DFT results

[PBE] Mo3TiN4 (space group #164): computed band gap = 0.0 eV
[PBE] Co2RuTa (space group #123): elastic stiffness constant C13 = 185.0 GPa, elastic stiffness constant C33 = 368.8 GPa, elastic stiffness constant C44 = 171.3 GPa
[PBE] AgNaO (space group #139), relaxed from I4/mmm: formation energy = -0.8 eV/atom
[PBE] CuCoC2 (space group #38): maximum first-shell bond length around carbon = 1.459 Å
[HSE06@PBE] TaNaN2 (space group #166), under biaxial strain of +4.5% in the (0001) plane: computed band gap = 2.6 eV
[HSE06@PBE] TeMoO6 (space group #127), under 10 GPa pressure: computed minimum vertical band gap = 2.378 eV
[PBEsol] ordered AlP0.5As0.5 (space group #160): elastic stiffness constant C13 = 42.19 GPa, elastic stiffness constant C33 = 153.4 GPa, elastic stiffness constant C44 = 37.42 GPa, Poisson's ratio (Hill) = 0.273, theoretical Vickers hardness (Hv, empirical model) = 6.414 GPa, longitudinal acoustic velocity (polycrystalline average) = 6.659 km s⁻¹
[PBEsol] ordered In0.25Ga0.25Al0.5N (space group #6), under biaxial strain of +0.75% in the (010) plane: electron effective mass = 0.19 m₀